compound & space group & case & method & remark & result \\
\hline
NpH2 & Fm-3m & Zr substituting for Np, 1 in 8 & MACE-MPA-0 (machine-learned potential) & not the ground state & substitution energy E_sub -1.09 eV \\
Sc3Pt2Sn3(10-10) surface & No. 189 & slab thickness = 6.4 Å & HSE06 hybrid DFT & - & N(E) within ~0.2 eV of EF 0.465 states/eV per atom \\
Sc5Ge3 & No. 193 & Nb(Sc) (8-fold site), doped with 10% niobium & HSEsol & - & N(E) within ~0.4 eV of EF 0.421 states/eV per atom \\
Ti$_2$Sn & #194 & Sn-site Er, Er doping level: 25% & r2SCAN+SOC & doubtful: the cells may be in different spin or electronic states, so their differences needn't come from the stated change & N(E) within ~0.4 eV of EF 0.890 states/eV per atom \\
IrRhAu4Zn10 & No. 65 & - & r2SCAN meta-GGA & - & calculated band-gap energy 0.00 eV \\
Cs2SrMnBr6 & No. 164 & - & HSE06 hybrid DFT & - & magnetic moment 0.50 μ_B/atom \\
Hf3Zr5Au8In4 & No. 38 & - & HSE06 hybrid DFT & - & N(E) within ~0.4 eV of EF 0.434 states/eV per atom; excess enthalpy over a mechanical mixture of P42/mnm Hf2Au2In and P42/mnm Zr2Au2In -0.135 meV atom⁻¹ \\
KTlCl2(11-20) surface & No. 160 & slab thickness = 4.3 Å & DFT (PBEsol) & - & calculated band-gap energy 3.79 eV \\
TiNi3Zn2(10-10) surface & No. 164 & slab thickness = 10.6 Å & BEEF-vdW & doubtful: it includes the strain energy of another functional's geometry & surface formation energy 1.90 J/m2 \\
Sn4S5 & No. 87 & - & MACE-MPA-0 (machine-learned potential) & - & compression modulus 51 GPa \\
Ti2Rh9Cu & P4/mmm & neutral Ti vacancy, 48-atom cell, from the pure elements & r2SCAN meta-GGA & - & formation energy 4.77 eV \\
Mn4PAs3 & No. 6 & Fe(Mn) (site 2 of 4), 1 in every 16 substituted & PBEsol+DMFT & - & largest persistent d-electron local moment in the paramagnet 1.550 μ_B; largest unscreened (instantaneous) d-shell local moment 2.366 μ_B \\
Rb4Fe2S5 & No. 2 & Cu(i)[0], 44-atom supercell, elemental reference states & WC & not the ground state; doubtful: it includes the strain energy of another functional's geometry & formation energy 0.38 eV \\
tetrataenite (NiFe) & - & Ge(Ni), doped with 25% germanium & PBEsol+DMFT & - & largest persistent d-electron local moment in the paramagnet 1.988 μ_B; largest unscreened (instantaneous) d-shell local moment 2.438 μ_B \\
ZrPtPdIn(110) surface & No. 216 & slab thickness = 4.6 Å & r2SCAN meta-GGA & - & surface formation energy 1.35 J/m2 \\
Sr2GaAl7 & No. 115 & V(Al)[0] (site 4 of 5), 40-atom simulation cell & BEEF-vdW & - & N(E) within ~0.4 eV of EF 0.303 states/eV per atom \\